Simulation summary

Formula, Space group, System, Method, Remark, Result
cubic elemental antimony (Sb), "Pm-3m, #221", -, DFT-PBE, -, electronic DOS in a window of about ±0.2 eV centered on the Fermi energy 0.500 states/eV per atom; mean Fermi velocity ⟨vF⟩ 15.60 10⁵ m/s
Pd4AuAgSn4, Pm, -, DFT (r2SCAN), -, electronic DOS in a window of about ±0.2 eV centered on the Fermi energy 0.305 states/eV per atom
hexagonal AgPb₂, "P6/mmm, #191", -, WC, -, electronic DOS in a window of about ±0.2 eV centered on the Fermi energy 0.518 states/eV per atom; mean Fermi velocity ⟨vF⟩ 8.365 10⁵ m/s
Ag4Te3, R-3m, -, WC, -, electronic DOS in a window of about ±0.2 eV centered on the Fermi energy 0.553 states/eV per atom
tetragonal HfRuMoN₃, "I4mm, #107", P = 4 GPa, PW91, -, electronic DOS in a window of about ±0.2 eV centered on the Fermi energy 0.787 states/eV per atom
tetragonal LuAgTe₂, "I4/mcm, #140", -, vdW-DF-C09, -, electronic DOS in a window of about ±0.2 eV centered on the Fermi energy 0.388 states/eV per atom
monoclinic Au₄N₃Br₂Cl, "C2, #5", -, DFT (r2SCAN), doubtful, electronic DOS in a window of about ±0.2 eV centered on the Fermi energy 0.162 states/eV per atom
AlB2-type yttrium diboride, -, -, DFT (r2SCAN), -, electronic DOS in a window of about ±0.2 eV centered on the Fermi energy 0.285 states/eV per atom; mean Fermi velocity ⟨vF⟩ 6.507 10⁵ m/s